{"compound": "clean C54-TiSi2(001) surface", "system": "reaction Hf(NMe2)4 → C8H23HfN4* + H* (by C-H scission; Hf(NMe2)4 = tetrakis(dimethylamido)hafnium) at a full inhibitor layer of butylphosphonic acid (bound by BuPO3H2 → PC4H10O3* + H*; 3.8 per nm²), less one molecule per cell,, 1.57 nm² of surface per supercell", "method": "r²SCAN+rVV10", "remark": "the slab has a lower form", "partial charge of the reacting Ti atom at the transition state from Bader analysis [e]": 1.40, "partial charge of the reacting Si atom at the transition state from Bader analysis [e]": -0.62, "partial charge of the reacting C atom at the transition state from Bader analysis [e]": 0.61, "partial charge of the reacting H atom at the transition state from Bader analysis [e]": -0.32}
{"compound": "TiN(100) (clean surface)", "system": "reaction HfCp2Cl2 → C10H9Cl2Hf* + H* (by C-H scission, with the H going to the surface's N; HfCp2Cl2 = dichlorobis(cyclopentadienyl)hafnium), 1.16 nm² of surface per supercell", "method": "r²SCAN+rVV10", "partial charge of the reacting Ti atom at the transition state from Bader analysis [e]": 1.86, "partial charge of the reacting N atom at the transition state from Bader analysis [e]": -1.73, "partial charge of the reacting C atom at the transition state from Bader analysis [e]": -0.51, "partial charge of the reacting H atom at the transition state from Bader analysis [e]": 0.30}
{"compound": "amorphous TiO2 with 4.1×10¹⁴ OH/cm²", "system": "reaction C4H9S* + H2O → BuSH + OH* at a full inhibitor layer of butanethiol (bound by BuSH + OH* → C4H9S* + H2O; 2.7 per nm²), 1.46 nm² of surface per supercell", "method": "r²SCAN+rVV10", "remark": "one patch of a glass that a learned potential made", "partial charge of the reacting Ti atom at the transition state from Bader analysis [e]": 2.28, "partial charge of the reacting S atom at the transition state from Bader analysis [e]": -0.43, "partial charge of the reacting O atom at the transition state from Bader analysis [e]": -1.18, "partial charge of the reacting H atom at the transition state from Bader analysis [e]": 0.41}
{"compound": "tetragonal SrTiO3(001) (clean, TiO2-terminated)", "system": "etch step CH3Cl(g) → CH3 (on 1 O) + Cl (on 1 Ti) (CH3Cl breaking its C-Cl bond), periodic surface cell, 1.21 nm² in area", "method": "r²SCAN+rVV10", "TS Bader partial charge on the reacting Ti atom [e]": 2.30, "TS Bader partial charge on the reacting O atom [e]": -1.24, "TS Bader partial charge on the reacting C atom [e]": 0.12, "TS Bader partial charge on the reacting Cl atom [e]": -0.54}
{"compound": "Ru(0001), with a quarter layer of O in hcp hollows (2×2)", "system": "reaction TiCl4 → TiCl3* + Cl* (dissociative adsorption), 1.01 nm² cell", "method": "r²SCAN+rVV10", "remark": "the saddle may be that of another motion", "QTAIM (Bader) charge of the reacting Ti atom at the transition state [e]": 1.90, "QTAIM (Bader) charge of the reacting Cl atom at the transition state [e]": -0.48}